Calculated properties

Q: What does PET-OMAD-S (machine-learned potential) give for chalcopyrite CdGeAs<sub>2</sub> (shear strain of +2.4% between the [001] and [110] directions)?
A: The strain energy is 1.551 meV/atom and the shear stress σ<sub>s</sub> is 0.822 GPa.

Q: What does PET-OMAD-S (machine-learned potential) give for rutile PbO<sub>2</sub> (-1.2% (100) biaxial strain)?
A: The strain energy is 1.497 meV/atom and the mean in-plane stress σ<sub>∥</sub> (positive = tensile) is -1.710 GPa.

Task: estimate the PBEsol result for wurtzite-stannite MgCu<sub>2</sub>SiS<sub>4</sub> (-1.2% (010) biaxial strain).
Answer: strain energy 2.178 meV/atom and mean in-plane stress σ<sub>∥</sub> (positive = tensile) -1.584 GPa

Task: estimate the GFN1-xTB (tight binding) result for rhombohedral Si<sub>3</sub>Ge<sub>7</sub> in R3m, rhombohedral (+2% (0001) biaxial strain).
Answer: strain energy 8.279 meV/atom and mean in-plane stress σ<sub>∥</sub> (positive = tensile) 2.697 GPa